A random alloy of MgxPd1−xF2 (x = 0.25) (P4_2/mnm) was studied in r2SCAN meta-GGA, where its volume equals 13.3 Å³ per atom. I4 Sr1 V1 (C2/m) was studied in r2SCAN+U+rVV10, where its volume equals 38.4 Å³ per atom.